First-principles data

We ran r²SCAN+rVV10 on a (20-1)-oriented InGeS3 surface [C2/m] (S termination above InS, from the bulk band edges) and found that its electron affinity (EA) is 4.8 eV.
We ran r2SCAN meta-GGA on a (110)-oriented Ag2Cu2TeO6 surface [C2/m] (Cu termination above 2 O, from the bulk band edges) and found that its ionization potential is 5.6 eV.
When a (110)-oriented NH4BPO4F surface [P213] (2 H (out of 3 H) termination above a half-occupied layer of N2O2, H, H (out of 3 H) and H, from the bulk band edges) is calculated with HSE06 hybrid DFT, the electron affinity (EA) is 0.6 eV.
When a silicon–carbon divacancy (VSi–VC) in 4H-SiC [P63mc] is calculated with r2SCAN meta-GGA (remark: v_Si can rearrange into a lower defect), the pairing energy (energy released on pairing) for V_{C}^2+ + V_{Si}^- → (V_{C}–V_{Si})^+ is 3.15 eV, the pairing energy (energy released on pairing) for V_{C}^+ + V_{Si}^- → (V_{C}–V_{Si})^0 is 3.73 eV, the pairing energy (energy released on pairing) for V_{C}^0 + V_{Si}^- → (V_{C}–V_{Si})^- is 3.57 eV, the pairing energy (energy released on pairing) for V_{C}^0 + V_{Si}^2- → (V_{C}–V_{Si})^2- is 3.62 eV and the pairing energy (energy released on pairing) for V_{C}^0 + V_{Si}^3- → (V_{C}–V_{Si})^3- is 3.31 eV.
We ran r²SCAN+rVV10 on a (010)-oriented Tl3SbS4 surface [P-1] (Tl termination above S) and found that its surface energy is 0.3 J/m2.
We ran PBE0 on a substitutional magnesium impurity at the silicon site (MgSi) in low quartz (SiO2) (remark: the host may rearrange around Mg_Si(0)) and found that its (0/-) acceptor level above the valence band is 2.54 eV.
When the (10-11) surface of Mg2ZnO3 [P-3m1] (ending in half a plane of Zn over O, from the bulk band edges) is calculated with HSE06 hybrid DFT, the electron affinity (EA) is 1.0 eV.
We ran r2SCAN meta-GGA on a (010)-oriented ZrNb5 surface [Cmmm] (2 Nb termination above 2 Nb) and found that its electron work function is 3.5 eV.
We ran r2SCAN meta-GGA on a self-localized electron in Nb2P4O15 [P21] and found that its trapping energy is 0.84 eV, its Ec − Et is 1.87 eV and its lattice deformation energy is 1.03 eV.
When a (10-11)-oriented YV6Sn6 surface [P6/mmm] (2 Sn termination above 3 V) is calculated with r2SCAN meta-GGA, the electron work function is 4.4 eV.
When the (0001) surface of BaMg2(PO4)2 [R-3] (ending in half a plane of Ba over O, from the bulk band edges) is calculated with r2SCAN meta-GGA, the electron affinity (EA) is -1.1 eV.
We ran HSE06 hybrid DFT on Ge on C's site next to Sn on C's site in C [Fd-3m] (remark: Ge_C–Sn_C(+1) may not be converged) and found that its magnetic moment (q = +1) is 1 μ_B.
We ran r2SCAN meta-GGA on a neutral aluminum-site vacancy (VAl) in ordered Ga0.5Al1.5O3 [R-3] (6c position, (x, y, z) = (0, 0, 0.43), aluminum-rich environment) and found that its formation energy of the unrelaxed defect is 14.27 eV and its change in net magnetic moment is 3 μ_B.
We ran HSE06 hybrid DFT on the (100) surface of YAlO3 [Cmcm] (ending in 2 O over Y, from the bulk band edges) and found that its electron affinity (EA) is 0.8 eV.
When a (001)-oriented AgCuHgSiSe4 surface [I-4] (Cu (out of AgCu) termination above 2 Se, from the bulk band edges) is calculated with r2SCAN meta-GGA, the electron affinity (EA) is 4.8 eV.
We ran HSE06 hybrid DFT on a (001)-oriented AuInSe2 surface [I-42m] (Au termination above 2 Se, from the bulk band edges) and found that its ionization potential is 6.3 eV.